When LaPdGa2Ge [Imm2] is calculated with DFT-r2SCAN, the unscreened plasma energy of free electrons is 3.79 eV, the least unscreened plasma energy over polarisations is 2.95 eV, the lowest plasmon is 13.65 eV, the interband onset is 0.33 eV, the sunlight absorbed by an opaque piece is 43 % and the daylight through a 10 nm film is 19 %.
When BaAgO2 [P4/mmm] is calculated with DFT-r2SCAN, the unscreened plasma energy of free electrons is 4.29 eV, the least unscreened plasma energy over polarisations is 0.41 eV, the lowest plasmon is 2.37 eV, the interband onset is 1.44 eV, the width of clear window above plasmon is 0.00 eV and the sunlight absorbed by an opaque piece is 55 %.